{"formula": "As1 Ga8 Sb7", "sg": "F-43m", "xc": "GGA-PBE", "density [g/cc]": 5.284, "avg. NN distance r_NN [Å]": 2.635, "unit-cell parameter a [Å]": 12.31, "Sb-site bond length averaged over the 4 nearest neighbours [Å]": 2.680}
{"formula": "4H hexagonal Ag", "case": "under biaxial strain of +2.4% in the (0001) plane", "xc": "vdW-DF-cx", "remark": "doubtful", "elastic strain energy [meV atom⁻¹]": 10.79}
{"formula": "Cd2 Cl1 Sb1", "sg": "P3m1", "xc": "PET-OMat-S (machine-learned potential)", "remark": "without LO-TO splitting", "maximum zone-center phonon frequency (no LO-TO splitting) [cm^-1]": 196}
{"formula": "B5 N8 Sc3", "sg": "P3m1", "xc": "PBE+D3(BJ)", "volume [Å³ per atom]": 10.0}
{"formula": "Al1 O4 Ta1", "sg": "I41md", "xc": "r²SCAN+rVV10", "remark": "doubtful: it includes the strain energy of another functional's geometry", "total-energy difference E − E_C2/m [meV atom⁻¹]": 16.10}
{"formula": "C1 N4 Nb4 Ti1", "sg": "R3m", "xc": "GGA-PBE", "density [g/cc]": 7.576, "avg. NN distance r_NN [Å]": 2.181, "unit-cell parameter a [Å]": 3.105, "lattice constant c [Å]": 38.39, "Ti-site bond length averaged over the 6 nearest neighbours [Å]": 2.149}
{"formula": "Al1 N1", "case": "under biaxial strain of -1% in the (10-10) plane", "xc": "PW91", "harmonic mean of the directional hole effective masses [mₑ]": 0.667, "elastic strain energy [meV atom⁻¹]": 2.761, "average in-plane stress (tensile positive) [GPa]": -4.038}
{"formula": "Co1 Ir1 Ni1 Pd1 Si8", "sg": "R3m", "xc": "PET-OMat-S (machine-learned potential)", "C44 [GPa]": 42.94}
{"formula": "VHfCN", "sg": "P4/mmm", "xc": "GGA-PBE", "remark": "doubtful", "net spin moment [μB per atom]": 0.06}
{"formula": "InBP2", "sg": "R3m", "xc": "GGA-PBE", "unit-cell parameter a [Å]": 3.683, "lattice constant c [Å]": 18.93, "density [g/cc]": 4.204, "avg. NN distance r_NN [Å]": 2.136}
{"formula": "Al1 Ti1", "sg": "Pnma", "xc": "PW91", "formation energy [eV/atom]": -0.39, "measured": "Al1 Ti1 (P4/mmm): formation enthalpy -17.4 kcal/mol (298 K)"}
{"formula": "Ge1 Sc2 Si1", "sg": "Amm2", "case": "under biaxial strain of +1% in the (001) plane", "xc": "MACE-MPA-0 (machine-learned potential)", "elastic strain energy [meV atom⁻¹]": 2.618, "average in-plane stress (tensile positive) [GPa]": 2.206}